Simulation summary

When a surface Cu atom (bonded to H and 8 Cu; level with the adsorbate-free surface's top heavy atom; one of 3 alike) beside the adsorbed product of the step N2H4 → NHNH2* + H* (N2H4 dissociates at a bond to H) on bare Cu(100) (coverage 0.99 per nm²) is calculated with PBEsol ΔSCF on r²SCAN+rVV10 geometries (remark: the product may have lower forms), the Cu 2p3/2 core-level binding energy relative to E_F (calibrated against one experimental peak) is 932.71 eV and the Cu 2p3/2 relative binding energy (substrate line set to zero) is -0.11 eV.